DFT results

Crystal; Symmetry; Method; Result
Sr₃Rh₇P₂; R3̄m, No. 166; r²SCAN; "mean Bader basin volume (Sr) 17.6 Å³; mean Bader basin volume (Rh) 20.1 Å³; mean Bader basin volume (P) 12.2 Å³"
As₂S₃; R3̄m, No. 166; r2SCAN+rVV10; "mean Bader basin volume (As) 15.4 Å³; mean Bader basin volume (S) 23.7 Å³"
cubic Na₂WO₄; -; r²SCAN; "mean Bader basin volume (Na) 8.1 Å³; mean Bader basin volume (W) 11.3 Å³; mean Bader basin volume (O) 16.6 Å³"
Rb₄Np₃O₁₀; I4/mmm, No. 139; r2SCAN+U; "mean Bader basin volume (Rb) 24.1 Å³; mean Bader basin volume (Np) 14.9 Å³; mean Bader basin volume (O) 15.2 Å³"
Ti5Ge4; P41212; r²SCAN; "mean Bader basin volume (Ti) 11.2 Å³; mean Bader basin volume (Ge) 22.0 Å³"
GeTaTe₆; C2/m, No. 12; r2SCAN+rVV10; "mean Bader basin volume (Ge) 18.3 Å³; mean Bader basin volume (Ta) 15.1 Å³; mean Bader basin volume (Te) 33.4 Å³"
Mn3O5F; P2/m; r2SCAN+U; "mean Bader basin volume (Mn) 7.0 Å³; mean Bader basin volume (O) 11.3 Å³; mean Bader basin volume (F) 11.0 Å³"
Ca3CmTi4O12; Pm; r2SCAN+U; "mean Bader basin volume (Ca) 11.4 Å³; mean Bader basin volume (Cm) 16.0 Å³; mean Bader basin volume (Ti) 6.9 Å³; mean Bader basin volume (O) 12.5 Å³"
Ca₃CdBr₆Cl₂; C2/m, No. 12; r2SCAN+rVV10; "mean Bader basin volume (Ca) 13.6 Å³; mean Bader basin volume (Cd) 16.9 Å³; mean Bader basin volume (Br) 38.4 Å³; mean Bader basin volume (Cl) 34.8 Å³"
Sc₂ZrFe₄Si₄; Immm, No. 71; r²SCAN; "mean Bader basin volume (Sc) 10.4 Å³; mean Bader basin volume (Zr) 14.5 Å³; mean Bader basin volume (Fe) 13.5 Å³; mean Bader basin volume (Si) 18.3 Å³"
FrHI4; P-1; r2SCAN+rVV10; "mean Bader basin volume (Fr) 45.3 Å³; mean Bader basin volume (H) 6.3 Å³; mean Bader basin volume (I) 48.5 Å³"
CaHfO3; R-3; r²SCAN; "mean Bader basin volume (Ca) 11.9 Å³; mean Bader basin volume (Hf) 10.2 Å³; mean Bader basin volume (O) 15.1 Å³"
ordered SrAu₂Sn₀.₅Si₁.₅; P4̄m2, No. 115; r²SCAN; "mean Bader basin volume (Sr) 18.2 Å³; mean Bader basin volume (Au) 25.4 Å³; mean Bader basin volume (Sn) 21.9 Å³; mean Bader basin volume (Si) 17.4 Å³"
ScNiAl₂; Cmcm, No. 63; r²SCAN; "mean Bader basin volume (Sc) 11.5 Å³; mean Bader basin volume (Ni) 26.9 Å³; mean Bader basin volume (Al) 12.3 Å³"
RbPO3; Pnma; r²SCAN; "mean Bader basin volume (Rb) 27.4 Å³; mean Bader basin volume (P) 3.0 Å³; mean Bader basin volume (O) 18.3 Å³"
Sc4FeCu; P4/mmm; r²SCAN; "mean Bader basin volume (Sc) 15.6 Å³; mean Bader basin volume (Fe) 28.4 Å³; mean Bader basin volume (Cu) 28.5 Å³"
Ti₃Ni₄Al; P4/mmm, No. 123; r²SCAN; "mean Bader basin volume (Ti) 9.7 Å³; mean Bader basin volume (Ni) 16.6 Å³; mean Bader basin volume (Al) 8.2 Å³"
BaIr₁₂B₆; R3̄m, No. 166; r²SCAN; "mean Bader basin volume (Ba) 21.8 Å³; mean Bader basin volume (Ir) 15.7 Å³; mean Bader basin volume (B) 6.6 Å³"
SrTc2F11; I4/mcm; r²SCAN; "mean Bader basin volume (Sr) 17.0 Å³; mean Bader basin volume (Tc) 9.9 Å³; mean Bader basin volume (F) 14.8 Å³"
La4C2S; R-3m; r2SCAN+rVV10; "mean Bader basin volume (La) 28.2 Å³; mean Bader basin volume (C) 20.4 Å³; mean Bader basin volume (S) 26.8 Å³"
La₃Co₇C₂; R3̄m, No. 166; r²SCAN; "mean Bader basin volume (La) 18.9 Å³; mean Bader basin volume (Co) 12.7 Å³; mean Bader basin volume (C) 8.5 Å³"
YMn₆Co₆; Immm, No. 71; r²SCAN; "mean Bader basin volume (Y) 14.4 Å³; mean Bader basin volume (Mn) 13.0 Å³; mean Bader basin volume (Co) 13.8 Å³"
CuCrTiS4; P2/m; r²SCAN; "mean Bader basin volume (Cu) 11.1 Å³; mean Bader basin volume (Cr) 9.4 Å³; mean Bader basin volume (Ti) 8.8 Å³; mean Bader basin volume (S) 22.2 Å³"
PtTe₂F; C2/m, No. 12; r2SCAN+rVV10; "mean Bader basin volume (Pt) 21.6 Å³; mean Bader basin volume (Te) 27.1 Å³; mean Bader basin volume (F) 14.5 Å³"